[r²SCAN+rVV10] Y2ZrPd3Al3 (Amm2), (131) slab: surface energy γ = 1.62 J/m2
[r2SCAN] ThFeIr2 (P4/mmm), (101) slab: surface energy γ = 1.14 J/m2
[r2SCAN] C14 FeBe2 (P63/mmc), (11-22) surface: surface energy γ = 2.94 J/m2
[r²SCAN+rVV10] LaZn3As3 (Pnma), (100) slab: surface energy γ = 0.64 J/m2
[r2SCAN] Ba3In2O5F2 (I4/mmm), (001) surface: surface energy γ = 0.34 J/m2
[r2SCAN] Sr2Nb5O9 (P4/mmm), (100) slab: surface energy γ = 1.33 J/m2
[r²SCAN+rVV10] BaPd2Sb2 (I4/mmm), (103) slab: surface energy γ = 0.71 J/m2
[r2SCAN] AgAsO3 (P-1), (10-1) surface: surface energy γ = 0.29 J/m2
[r²SCAN+rVV10] Si7C (P-43m), (210) slab: surface energy γ = 1.47 J/m2
[r2SCAN] Nb5Ni4P4 (I4/m), (321) slab, no spin: surface energy γ = 2.21 J/m2
[r2SCAN] Pd8Ga2Te (C2/m), (20-1) surface: surface energy γ = 1.11 J/m2
[r²SCAN+rVV10] CsDyZnSe3 (Cmcm), (011) slab: surface energy γ = 0.51 J/m2
[r2SCAN] La3Pd5Si (Imma), (010) surface: surface energy γ = 1.19 J/m2
[r2SCAN] Pd3CuGa (Cmmm), (100) slab: surface energy γ = 1.55 J/m2
[r2SCAN] MnAl2Si (P4_2/mnm), (212) slab, no spin (remark: may be polar): surface energy γ = 1.88 J/m2
[PBEsol] tricopper arsenide (Cu3As) (I-43d), (100) slab: surface energy γ = 1.03 J/m2
[r2SCAN] Pd4Al3Ge (R3), (01-12) surface: surface energy γ = 1.50 J/m2
[r²SCAN+rVV10] K4HgAs2 (R-3m), (0001) slab: surface energy γ = 0.22 J/m2
[r2SCAN] Cu2InGaSe4 (I-4), (101) slab: surface energy γ = 0.43 J/m2
[r²SCAN+rVV10] Ge2Sb2Se5 (P-3m1), (0001) surface: surface energy γ = 0.16 J/m2
[r2SCAN] Zr8C3O2 (C2/m), (100) slab: surface energy γ = 1.60 J/m2
[r2SCAN] PdGe64 (R-3m), (0001) slab: surface energy γ = 1.17 J/m2
[r2SCAN] Pt2MnSi (Pnma), (101) slab: surface energy γ = 1.44 J/m2
[r2SCAN] SrPd2Ga2 (P4/nmm), (001) slab: surface energy γ = 1.02 J/m2
[r2SCAN] ZrCoCu (Imma), (101) slab: surface energy γ = 2.03 J/m2
[r2SCAN] MgZnSeS (P3m1), (11-20) slab: surface energy γ = 0.51 J/m2
[r2SCAN] YAM (YAM), (011) slab: surface energy γ = 1.42 J/m2
[r2SCAN] CaBe2N2 (I4/mcm), (001) surface (remark: may be polar): surface energy γ = 2.12 J/m2
[r2SCAN] Nb4Au (R-3m), (0001) slab: surface energy γ = 1.96 J/m2
[r2SCAN] Mg2Ni3Si (R-3m), (10-17) slab, no spin: surface energy γ = 1.98 J/m2
[r2SCAN] TiV2B4 (Immm), (112) surface: surface energy γ = 3.33 J/m2
[r²SCAN+rVV10] CdI2-type manganese(II) iodide, (10-13) slab: surface energy γ = 0.23 J/m2